[GGA-PBEsol] CuSn2As3 (space group Cc), (010) surface, 6.2 Å film: surface energy σ = 0.64 J/m^2
[GGA-PBEsol] ordered In₀.₂Al₀.₈P₀.₂As₀.₈ (space group No. 8): formation energy per atom = -0.40 eV/atom
[r2SCAN+SOC] Mg₂LaAs₂ (space group No. 164), (101̄1) surface plane, 10.0 Å thick layer: work function φ = 4.40 eV
[GGA-PBEsol] LaAlGeO₅ (space group No. 15): CBM effective mass = 0.40 mₑ
[r²SCAN] PtGaS (space group No. 4), (100) surface plane, 11.0 Å thick layer: ionization energy = 5.23 eV
[PET-OMat-S (machine-learned potential)] TaCo₈ (space group No. 139), neutral V_Co (next to 10 Co and 2 Ta), 27-atom host supercell, Ta-rich regime: formation enthalpy = 1.57 eV
[GGA-PBEsol] Pd₁₃B₂ (space group No. 2), C_B, on 1 of 4 sublattice sites: substitution energy = 1.55 eV
[r²SCAN] BaIrIn₂ (space group No. 160), Sn_In (site 2 of 2), on 1 of 16 sublattice sites: density of states within about 0.4 eV of the Fermi energy = 0.515 states/eV per atom
[GGA-PBEsol] orthorhombic MgGeN2 (space group Pna21), Bi substituting for Ge, 1 in 8: M_tot per cell = 0.926 μB, maximum site-projected spin moment = 0.185 μB
[HSEsol] hcp Ru (space group P63/mmc), (10-11) surface, 6.1 Å film (remark: doubtful: it includes the strain energy of another functional's geometry): surface energy σ = 3.69 J/m^2
[HISS] TaPd₂ (space group No. 71), (010) surface plane, 7.7 Å thick layer: calculated band-gap energy = 0.00 eV
[r²SCAN] LiH₂AsOF₆ (space group No. 74), neutral V_H, supercell size: 44 atoms (remark: doubtful: differences from other cells or methods may come from unequal k-meshes, smearings or other settings): maximum site-projected spin moment = 0.420 μB
[HSE06] TiRhPtZn (space group No. 119), (100) surface plane, 8.0 Å thick layer (remark: doubtful: it includes the strain energy of another functional's geometry): surface energy σ = 2.37 J/m^2
[MN15-L] beta-Li3TaO4 (space group C2/c), P substituting for O (site 4 of 4), 1 in 16: M_tot per cell = 1 μB, maximum site-projected spin moment = 0.362 μB
[AM05] CsZnAs (space group No. 12), Sn_As, on 1 of 12 sublattice sites (remark: doubtful: it includes the strain energy of another functional's geometry): substitution energy = 1.51 eV
[GGA-PBEsol] TaMn₄Rh (space group No. 216), Ni_Rh, on 1 of 4 sublattice sites: substitution energy = 0.70 eV